Calculated properties

Q: What does r²SCAN+rVV10 give for GeTaTe6 (C2/m)?
A: The mean Bader charge (Ge) is 0.24 e, the mean Bader charge (Ta) is 1.39 e and the mean Bader charge (Te) is -0.27 e.

Q: What does DFT (r2SCAN) give for Co3NiSi4 (R3)?
A: The states at the Fermi level is 0.41 per eV per atom.